HfZr₂Si (101) in P4₂/n, tetragonal was studied in DFT (r2SCAN), where its work function φ equals 3.55 eV.
Within DFT (r2SCAN), Er₃WN₃ (110) in P4/nmm, tetragonal is found to have a work function φ of 2.96 eV.
VCu (201) in P4/nmm, tetragonal was studied in DFT (r2SCAN), where its work function φ equals 3.71 eV.
Within DFT (r2SCAN), ordered Hf₀.₅Ti₀.₅WC₂ (101̄3) in P3̄m1, trigonal is found to have a work function φ of 3.74 eV.
Li₃Ba₄ZrSi₄ (001) in P4̄2m, tetragonal was studied in r2SCAN+rVV10, where its work function φ equals 2.08 eV.
C14 zirconium dialuminide (101̄0) in P6₃/mmc, hexagonal was studied in DFT (r2SCAN), where its work function φ equals 3.83 eV.
Within DFT (r2SCAN), NbNi (101̄4) in R3̄m, rhombohedral is found to have a work function φ of 4.29 eV.
VW (114) in Imma, orthorhombic was studied in DFT (r2SCAN), where its work function φ equals 4.40 eV.
Within r2SCAN+rVV10, Ba₈Ga₃ (511̄) in C2/m, monoclinic is found to have a work function φ of 2.58 eV.
Within DFT (r2SCAN), Fe₃Pd (211) in Fm3̄m, cubic is found to have a work function φ of 4.25 eV.
The (107) surface of CuAu2 in I4/mmm was studied in DFT (r2SCAN), where its work function φ equals 4.95 eV.
Within r2SCAN+rVV10, Ba₂La₂GeS₃ (001) in Pmma, orthorhombic is found to have a work function φ of 1.82 eV.